Calculated properties

zinc sulphide in P6₃mc ((0001)-plane biaxial strain: -2%) was studied in GGA-PBEsol, where its strain normal to the (0001) plane equals 1.332 %.
Within GGA-PBE, wurtzite AlN in P63mc (-2% biaxial strain in the (0001) plane) is found to have a strain normal to the (0001) plane of 1.051 %.
Within PBE+D3(BJ), Mo₄S₃Se₅ in P3m1 ((0001)-plane biaxial strain: -1.6%) is found to have a strain normal to the (0001) plane of 0.616 %.
GaAlO3 in R3c (-1% biaxial strain in the (0001) plane) was studied in GGA-PBE (remark: doubtful), where its strain normal to the (0001) plane equals 0.596 %.
Sr₂Pd₅Cd₅ in P6̄m2 ((0001)-plane biaxial strain: -1.2%) was studied in GGA-PBE, where its strain normal to the (0001) plane equals 0.857 %.
Within r²SCAN, rhombohedral bismuth in R3̄m ((0001)-plane biaxial strain: -0.5%) is found to have a strain normal to the (0001) plane of 0.804 %.
SnSSe in P3m1 ((0001)-plane biaxial strain: -0.8%) was studied in PBE+D3(BJ), where its strain normal to the (0001) plane equals 0.634 %.
Within GGA-PBEsol, Ga₂PAs in P3m1 ((0001)-plane biaxial strain: +2.4%) is found to have a strain normal to the (0001) plane of -0.849 %.
Within GGA-PBE, GeSi4C4Sn in R3m (+0.8% biaxial strain in the (0001) plane) is found to have a strain normal to the (0001) plane of -0.287 %.
Within r2SCAN+D3(BJ), Ca₂P in R3̄m ((0001)-plane biaxial strain: -1.5%) is found to have a strain normal to the (0001) plane of 0.752 %.
Within r²SCAN, Co₂Al₅ in P6₃/mmc ((0001)-plane biaxial strain: -3%) is found to have a strain normal to the (0001) plane of 1.642 %.
Within GGA-PBE, SnSi3Ge4 in R3m (-0.75% biaxial strain in the (0001) plane) is found to have a strain normal to the (0001) plane of 0.311 %.
Within LDA, In₃P₂As in P3m1 ((0001)-plane biaxial strain: +0.75%) is found to have a strain normal to the (0001) plane of -0.463 %.
Within GGA-PBEsol, InGa₂AlO₆ in R3 ((0001)-plane biaxial strain: +1.2%) is found to have a strain normal to the (0001) plane of -0.903 %.
Within GGA-PBE, In₃Al₂As₂Sb₃ in R3m ((0001)-plane biaxial strain: +1%) is found to have a strain normal to the (0001) plane of -0.540 %.
Within GGA-PBEsol, MgCd₃Zn₄O₈ in P3m1 ((0001)-plane biaxial strain: -2%) is found to have a strain normal to the (0001) plane of 2.051 %.
YRu3Si2 in P6/mmm (-3% biaxial strain in the (0001) plane) was studied in GGA-PBEsol, where its strain normal to the (0001) plane equals 3.385 %.
Within rev-vdW-DF2, WMoSe₄ in P6̄m2 ((0001)-plane biaxial strain: +2%) is found to have a strain normal to the (0001) plane of -0.929 %.
MnNbAs₂ in P3̄m1 ((0001)-plane biaxial strain: -1%) was studied in GGA-PBEsol, where its strain normal to the (0001) plane equals 1.072 %.
GaAlNAs in R3m ((0001)-plane biaxial strain: +1.5%) was studied in r²SCAN, where its strain normal to the (0001) plane equals -0.709 %.
PbSnS₃ in R3m ((0001)-plane biaxial strain: +0.8%) was studied in rev-vdW-DF2, where its strain normal to the (0001) plane equals -1.489 %.
CuSn in P6/mmm ((0001)-plane biaxial strain: +1.2%) was studied in GGA-PBEsol, where its strain normal to the (0001) plane equals -1.707 %.
Within rev-vdW-DF2, Mo4S4SeTe3 in P3m1 (+0.5% biaxial strain in the (0001) plane) is found to have a strain normal to the (0001) plane of -0.207 %.
TaNbMo₂Co₁₂ in P6̄m2 ((0001)-plane biaxial strain: -0.5%) was studied in GGA-PBE, where its strain normal to the (0001) plane equals 0.305 %.
Within GGA-PBEsol, GaAlAs₂ in P3m1 ((0001)-plane biaxial strain: -2.4%) is found to have a strain normal to the (0001) plane of 1.162 %.
barium zirconium silicate in P6̄c2 ((0001)-plane biaxial strain: -1.5%) was studied in GGA-PBE, where its strain normal to the (0001) plane equals 1.258 %.
nevskite (bismuth monoselenide) ((0001)-plane biaxial strain: +0.5%) was studied in PBE+D3(BJ), where its strain normal to the (0001) plane equals -0.587 %.
Within r²SCAN, MgZnO2 in R3m (+2.4% biaxial strain in the (0001) plane) is found to have a strain normal to the (0001) plane of -1.698 %.
GaAlAsSb in P3m1 ((0001)-plane biaxial strain: +1.6%) was studied in GGA-PBE, where its strain normal to the (0001) plane equals -0.614 %.
Within GGA-PBEsol, Na₆PBi in P6̄m2 ((0001)-plane biaxial strain: +0.75%) is found to have a strain normal to the (0001) plane of -0.146 %.
Within GGA-PBE, TaW₄CN₄ in P6̄m2 ((0001)-plane biaxial strain: +1%) is found to have a strain normal to the (0001) plane of -0.620 %.
Within GGA-PBEsol, HgZn₃S₂Te₂ in P3m1 ((0001)-plane biaxial strain: -3%) is found to have a strain normal to the (0001) plane of 2.030 %.